Computed values

Al<sub>2</sub>Mo (space group I4<sub>1</sub>/amd) (P = 2 GPa) was studied in EAM (force field) (remark: doubtful: it relaxed to a cell whose proportions differ from the given one's by over 8%), where its volume equals 17 Å³ per atom.